PBEsol+D3(BJ) run on RbTlCuAuI₄ (space group C2, No. 5) (remark: doubtful: it includes the strain energy of another functional's geometry) finished: mixing energy relative to RbTlAu₂I₄ and RbTlCu₂I₄ in the I222 structure = -7.738 meV per atom